Simulation summary

SnTiS4 (space group P-3m1), vanadium dopant on a Ti site, 1 in 4; HSEsol; maximum local spin moment: 1.491 μ_B
SrAg2Sn2 (space group I4/mmm), (100) surface, 9.2 Å film; SevenNet-0 (machine-learned potential); specific surface energy: 0.5 J/m^2
ZnAlGaSe4 (space group I-4), Ge dopant on a Ga site (GeGa), 1 in 5; r2SCAN meta-GGA; net spin magnetic moment per cell: 1 μ_B; maximum local spin moment: 0.157 μ_B
hexagonal gadolinia (space group P-3m1), (0001)-oriented surface, 11.7 Å film; r2SCAN meta-GGA (remark: doubtful: it includes the strain energy of another functional's geometry); specific surface energy: 0.9 J/m^2
Ga2TeSe (space group P3m1), two-dimensional structure, 3 layers; revPBE+D3(BJ); reciprocal of the direction-averaged inverse hole effective mass: 1.420 m₀
RhCo (space group P-6m2), (11-20)-oriented surface, 7.8 Å film; DFT (PBEsol); workfunction: 4.5 eV
GaS (space group R-3m), sheet, 1 layer; r2SCAN+D3(BJ); EA: 3.6 eV
WTe2 (tungsten ditelluride) (space group Pmn2_1), two-dimensional structure, 2 layers; r2SCAN+rVV10; cleavage energy: 0.3 J/m^2
ZrCuSi2 (space group P4/nmm), (100) surface, 5.5 Å film; DFT (PBEsol); mean distance to the closest neighbouring atom: 2.472 Å; separation of the film's two opposite outermost atomic planes: 3.716 Å; minimum nearest-neighbour distance: 2.308 Å
BiSb3 (space group R3m); DFT (PBEsol); average DOS within approximately ±0.4 eV of the Fermi level: 0.242 states/eV per atom
SnGe4Si (space group P3m1), (11-20)-oriented surface, 8.2 Å film, hydrogen-capped; PW91 (remark: doubtful: it includes the strain energy of another functional's geometry); surface energy referenced to the bulk and molecular H2: 0.256 J/m^2
Mg3ZnCd2O6 (space group Pm); DFT (PBEsol); energy relative to the composition-weighted average of MgZnO2 and MgCdO2 in their Pm forms: 0.381 meV per atom
BaMnAu2 (space group P4/mmm), (110)-oriented surface, 4.9 Å film; MACE-MPA-0 (machine-learned potential); specific surface energy: 0.3 J/m^2
InGa7As8 (space group P1), neutral Ga vacancy (site 6 of 7), 32-atom cell; PBEsol+D3; calculated widest band gap in the vicinity of the Fermi level: 0.324 eV; calculated HOMO-LUMO gap: 0.000 eV
GaAl2 (space group C2/m); PET-OMAD-S (machine-learned potential); atomic volume: 16 Å³ per atom
Sn3V2O8 (space group C2); rev-vdW-DF2 (remark: without LO-TO splitting); ω_max(Γ): 811 cm-1